Compound  Space group  System  Theory  Lattice parameter a [Å]  Unit cell dimension c [Å]  ρ [g/cm^3]  Average nearest-neighbor distance [Å]  Minimum first-shell distance around Se [Å]  Longest Se bond length in the first coordination shell [Å]
ordered CeSeBr₀.₅Cl₀.₅  P-4m2  +1% axial strain in the [001] direction  DFT (PBEsol)  4.312  7.863  6.286  2.966  2.945  3.774